Simulation summary

| Compound | Space group | Case | Functional | Remark | Result |
|---|---|---|---|---|---|
| CH3 adsorbed on Al/Ni-terminated NiAl(110) precovered with 3.0 (EtCp) per nm² | - | 1.64 nm² cell | r2SCAN+rVV10//rev-vdW-DF2 | the same calculation in rev-vdW-DF2 missed its lab check on clean surfaces | adsorption energy (negative if bound) -1.38 eV |
| near-interfacial oxygen vacancy in the GeO2/Ge(001) system | - | z = 0.9 Å into a-GeO2 (z = 0 at interface 2), bonding neighbors: 2 Ge | HSE | one site in one model; one charge is only metastable; this method missed its lab check | transition level above valence band of amorphous GeO2 (+2/0) 2.28 eV; transition level below conduction band of amorphous GeO2 (+2/0) 2.90 eV; transition level above valence band of Ge (+1/0) -1.72 eV; transition level below conduction band of Ge (+1/0) 2.38 eV; transition level above valence band of amorphous GeO2 (+1/0) 1.48 eV; transition level below conduction band of amorphous GeO2 (+1/0) 3.71 eV |
| Ni2Si | Pnma | Fe substitutional on Ni, energetically preferred site among the inequivalent ones | RPBE on r2SCAN geometries | - | magnetic moment of Fe 1.61 μB |
| monolayer of GaS atop a polar Ga2Te3 monolayer isostructural with α-In2Se3 | - | change from polarization away from GaS to polarization toward it, 2×2 on √3×√3R30°, polar layer strained | HSE06 on r2SCAN+rVV10 geometries | not checked against measurements | change in the conduction band offset (GaS's edge minus the polar layer's) -0.884 eV; change in the mean electrostatic potential at GaS's atoms relative to the polar layer's 0.851 V |